DFT results

Formula & Space group & System & Functional & Remark & Result \\
\hline
wurtzite-type AlN with indium on 25% of the cation sites, filling adjoining basal planes sequentially & - & fully relaxed Al$_{36}$In$_{12}$N$_{48}$ supercell, single-domain & r²SCAN & not checked against measurements & 33 component of the piezoelectric stress tensor e 1.12 C/m2; 31 component of the piezoelectric stress tensor e -0.49 C/m2; 15 component of the piezoelectric stress tensor e -0.41 C/m2; effective piezoelectric stress coefficient e$_{31}$,f of a clamped film -0.80 C/m2 \\
near-interface V_O at the cation-terminated In$_{0.5}$Ga$_{0.5}$As(001)/Al$_2$O$_3$ interface & - & 1.0 Å into the amorphous Al2O3 from interface 1, the upper cation-terminated (001) face of In0.5Ga0.5As against Al2O3, total charge +1, reaction: H in the O vacancy → the vacancy + H on a nearby anion & HSE06 + transition-state theory with a kT/h prefactor & one path at one site in one model; not checked against measurements & log10 k$_f$ (k$_f$ in s⁻¹, ZPE-corrected) at 125 °C -16.8; log10 k$_f$ (k$_f$ in s⁻¹, ZPE-corrected) at 400 °C -4.4; log10 k_−1 (k_−1 in s⁻¹, reverse step, ZPE-corrected) at 125 °C 2.9; log10 k_−1 (k_−1 in s⁻¹, reverse step, ZPE-corrected) at 400 °C 7.2 \\
gas-phase dissociative ionization e⁻ + Mo(CO)5(CNMe) → Mo(CO)4(CNMe)⁺ + CO + 2 e⁻ & - & CNMe: methyl isocyanide & PBE0-D3(BJ)//ωB97X-D3(BJ) & not checked against measurements & reaction threshold energy from thermochemistry at 0 K 9.18 eV \\
N on O's site in amorphous In-Ga oxide (In:Ga = 3:1) & - & mean over sites, Fermi level at the conduction band minimum, against ½N2 and ½O2 & r²SCAN & a learned potential made the glass; not checked against measurements, and a related check on crystals missed; a single hole may be bound too weakly & defect formation energy, q = 0 4.71 eV \\
hcp Hf (11$\bar{2}$2)[1$\bar{1}$00] symmetric tilt grain boundary & - & - & RPBE & the same calculation in r2SCAN missed its lab check; the boundary is a wide layer & σ$_{GB}$ (grain boundary energy) 0.394 J/m^2 \\
SiO$_2$ (amorphous) & - & reaction Si-O + CH3OH → Si-OCH3 + H-O of one molecule with one Si-O bond, attack at the Si of one SiO4 unit, 1.62 Å bond taken as typical, leaving O shared by 2 Si with a bridging angle of 142° & PBE0-D3(BJ) on r²SCAN+rVV10 geometries & the same calculation in r2SCAN+rVV10 missed its lab check on reaction energies; a learned potential made the glass & reaction energy ΔE referenced to the isolated molecule and the bare glass, negative if favorable 0.66 eV \\
pristine AlN (10$\bar{1}$0) facet & - & C atom (in C6H18HfN3; bonded to 3 H and N; C-N 1.48 Å; one of 5 alike) of the adsorbed product of the step Hf(NMe2)4 → Hf(NMe2)3* + NMe2*, surface coverage 1.08 nm⁻² & PBEsol ΔSCF on r²SCAN+rVV10 geometries & its lab check passed, but had no case like this; the product may have lower forms & C 1s XPS binding energy referred to the vacuum level of the surface before adsorption and calibrated to a single measured peak 290.77 eV \\
polar orthorhombic Hf$_{0.5}$Zr$_{0.5}$O$_2$ (space group 29) with a cation-site Te fraction of 12.5% & - & fully relaxed, one Hf$_{14}$Zr$_{14}$Te$_4$O$_{64}$ special quasirandom structure (SQS), single-domain, x_1 along the long axis and x_3 along P, with P referenced to fluorite & GGA-PBEsol & not checked against measurements & elastic stiffness C$_{11}$ 344 GPa; elastic stiffness C$_{22}$ 343 GPa; elastic stiffness C$_{33}$ 343 GPa; elastic stiffness C$_{23}$ 122 GPa; elastic stiffness C$_{13}$ 113 GPa; elastic stiffness C$_{12}$ 147 GPa \\
CH$_2$FCF$_2$⁺ formation from gas-phase CH$_2$FCHF$_2$ (e⁻ + CH$_2$FCHF$_2$ → CH$_2$FCF$_2$⁺ + H + 2e⁻) & - & parent molecule: 1,1,2-trifluoroethane & CCSD(T)//ωB97X-D3(BJ) & - & reaction threshold energy from thermochemistry at 0 K 12.66 eV \\
gas-phase reaction SiPh(OMe)3 + HF → SiPhF(OMe)2 + MeOH & - & - & ωB97M(2)//PBE0-D3(BJ) & not checked against measurements; the barrier from the reactants' complex may be much higher & single-step enthalpy of the transition state relative to separated reactants at 298 K 50.4 kJ/mol \\
indium gallium zinc oxide & P2/m, monoclinic & Fe at the Ga position ($\mathrm{Fe_{Ga}}$), Ga and Zn ordered in rows, charge 0, spin 5/2, about Cs symmetry, nucleus: In with 6 O at 2.15 to 2.21 Å, 3.62 Å from the atom with the most spin, mean of 2 alike & DD-PBE0 on HSE06 geometries & - & quadrupolar coupling constant C$_Q$ of ¹¹⁵In 152 MHz; net spin within the atom's Voronoi cell 0.002 electrons \\
aminated monoclinic HfO2(001), with 3.8 bridging NH2 and 3.8 bridging OH per nm² & - & etch step *Hf + *OH + HBr(g) → *Hf-Br + H2O(g) (HBr turning OH into H2O), 1.06 nm² cell & rev-vdW-DF2//r²SCAN+rVV10 & not checked against measurements; the surface is metastable, as it has a lower form & binding energy of the reactant on the surface before reaction (negative if bound) -0.28 eV \\